Simulation summary

We ran WC on rhombohedral BaTiO$_3$ (biaxial ε$_∥$ = +1.5%, (0001) plane) and found that its strain-induced change in total energy is 5.237 meV/atom and its average in-plane stress (tensile positive) is 4.599 GPa.

When tetragonal KMgP (P4/nmm, tetragonal) (biaxial ε$_∥$ = -1.5%, (110) plane) is calculated with PBE, the strain-induced change in total energy is 2.527 meV/atom and the average in-plane stress (tensile positive) is -1.083 GPa.